Q: What does DFT-PBEsol give for YbHg2 in No. 191?
A: The mass density is 13.58 g/cm3 and the density of states at the Fermi level is 0.75 per eV per atom.

Task: estimate the r2SCAN+rVV10 result for Hg2PoS in No. 122.
Answer: mass density 8.54 g/cm3, formation energy with respect to competing phases 55 meV per atom, cohesive energy per atom 1.84 eV/atom and density of states at the Fermi level 0.01 per eV per atom

Task: estimate the r2SCAN+rVV10 result for K15Bi17O32 in No. 5.
Answer: mass density 6.52 g/cm3, formation energy with respect to competing phases 34 meV per atom and cohesive energy per atom 3.80 eV/atom

Q: What does DFT-r2SCAN give for β-MnS in No. 216?
A: The mass density is 3.40 g/cm3, the formation energy with respect to competing phases is -99 meV per atom and the cohesive energy per atom is 4.21 eV/atom.
In the lab, MnS (F-43m) shows a density of 3.27 g/cm³ (β, red, cubic). In the lab, MnS (Fm-3m) shows a cohesive energy of 773.7 kJ/mol (298.15 K, atomisation enthalpy at 298 K).

Q: What does DFT-r2SCAN give for Al5RhTe3O18 in No. 35?
A: The mass density is 5.67 g/cm3, the formation energy with respect to competing phases is 5 meV per atom and the cohesive energy per atom is 5.16 eV/atom.

Q: What does DFT-PBEsol give for Sc3Pd2AuSiSb2 in No. 44?
A: The mass density is 7.44 g/cm3 and the formation energy with respect to competing phases is 55 meV per atom.

Q: What does r2SCAN+rVV10 give for HgGa2Te2 in No. 187?
A: The mass density is 6.32 g/cm3 and the cohesive energy per atom is 2.64 eV/atom.

Task: estimate the r2SCAN+rVV10 result for B2NOF7 in No. 1.
Answer: mass density 2.38 g/cm3, formation energy with respect to competing phases -15 meV per atom and cohesive energy per atom 4.82 eV/atom

Task: estimate the DFT-r2SCAN result for HoCoSn in No. 62.
Answer: mass density 9.20 g/cm3, formation energy with respect to competing phases 39 meV per atom and density of states at the Fermi level 0.52 per eV per atom

Q: What does r2SCAN+rVV10 give for Pr2Sc3S6 in No. 12?
A: The mass density is 4.20 g/cm3, the formation energy with respect to competing phases is 33 meV per atom and the density of states at the Fermi level is 0.43 per eV per atom.

Task: estimate the DFT-r2SCAN result for ReB2-type WB2 in P63/mmc.
Answer: mass density 11.93 g/cm3, formation energy with respect to competing phases -33 meV per atom, cohesive energy per atom 7.15 eV/atom and density of states at the Fermi level 0.11 per eV per atom
In the lab, WB2 (hexagonal) shows a density of 12.75 g/cm³.

Q: What does DFT-r2SCAN give for O'3-NaNiO2 in No. 12?
A: The mass density is 4.83 g/cm3, the formation energy with respect to competing phases is -24 meV per atom and the cohesive energy per atom is 4.26 eV/atom.
As measured, it has a density of 4.72 g/cm³ (monoclinic low-temperature form).

Task: estimate the DFT-r2SCAN result for BeAlSiO3N in No. 6.
Answer: mass density 3.00 g/cm3 and cohesive energy per atom 6.25 eV/atom

Q: What does DFT-PBEsol give for Dy2CdGe2 in No. 127?
A: The mass density is 9.03 g/cm3 and the density of states at the Fermi level is 0.32 per eV per atom.

Task: estimate the DFT-r2SCAN result for LiZnTiVN4 in No. 7.
Answer: mass density 4.59 g/cm3, formation energy with respect to competing phases 115 meV per atom and cohesive energy per atom 4.91 eV/atom

Q: What does r2SCAN+U give for W3Si2O12 in No. 60?
A: The mass density is 5.23 g/cm3 and the formation energy with respect to competing phases is 79 meV per atom.